DFT results

As₈Ba₄O₄TaTi₇ in No. 47
functional: r2SCAN
remark: the magnetic order is undecided
net spin moment: 0.0 μ_B/atom

Al₅As₃Se₃ in No. 26
functional: r2SCAN+rVV10
net spin moment: 0.0 μ_B/atom

Cu₂Li₅NiSn₃ in No. 119
functional: r2SCAN
net spin moment: 0.0 μ_B/atom

BiCTi₂ in No. 194
functional: r2SCAN+rVV10
net spin moment: 0.0 μ_B/atom